When AgInTe2 (I-42d) is calculated with HSE, the calculated E_g (direct) is 0.521 eV. In experiments on it, the smallest direct gap is 1.12 eV (300 K, absorption). We ran GW (G0W0 from PBE) on Ga2InYO6 (No. 164) and found that its calculated E_g (direct) is 3.718 eV.